Computed values

trigonal Cu3Ga3S3SeTe2 [P31m, No. 157]; rVV10; calculated band gap: 0.0 eV
rhombohedral Cu4W [R-3m, No. 166]; r2SCAN; lowest optical phonon at the zone centre (negative if imaginary): 62.13 cm⁻¹
NbCo5 [Cmmm]; MACE-MPA-0 (machine-learned potential); lowest optical phonon at the zone centre (negative if imaginary): 130.0 cm⁻¹
Sc4AsSbPBi [P2/m]; HSE06; calculated band gap: 0.0 eV
orthorhombic BaCa4Sb4Sr3 [Amm2, No. 38]; PET-OMat-S (machine-learned potential); formation energy: -0.9 eV/atom
tetragonal CaGaNSi [P4/nmm, No. 129]; HISS+SOC; volume: 17 Å³/atom
trigonal C3NbTa2W3 [P3m1, No. 156]; HSE06; density of states within about 0.2 eV of the Fermi level: 0.272 states/eV per atom
triclinic CdCu2S2SeSiTe [P1, No. 1]; PBEsol; longitudinal speed of sound in a polycrystal: 4.540 km/s; transverse speed of sound in a polycrystal: 2.260 km/s; elastic Debye temperature: 272.0 K